First-principles data

Within r²SCAN, orthorhombic YSc5In6 (Immm, no. 71) is found to have a C44 of 57.8 GPa, a C55 of 16.0 GPa and a C66 of 58.6 GPa.
triclinic C18H20CuN2O10S2 (P-1, no. 2) was studied in r2SCAN+rVV10 shifted to the HSE06 gap, where its refractive index n at 31° from [010] (λ = 589 nm) equals 1.52, its refractive index n for 589 nm light polarised nearly normal to the b–c plane equals 1.83 and its 589 nm refractive index for polarization 17° off the c-axis equals 1.89.